Simulation summary

Task: estimate the rev-vdW-DF2 result for the SiI₃-elimination step cyclo[C(CH₂CH₃)(SiI₃)CHCHCHCH]* → (EtCp)* + SiI₃* on a Ni/Si-terminated NiSi(010) slab (cell axes ordered b < a < c) (remark: the surface itself rearranges).
Answer: C-Si distance in the transition state (breaking bond) 2.52 Å, magnitude of the transition state's imaginary frequency (rigid slab) 114 cm-1, net Bader charge on the adsorbate in the transition state -1.15 e and zero-point correction to the forward barrier -0.05 eV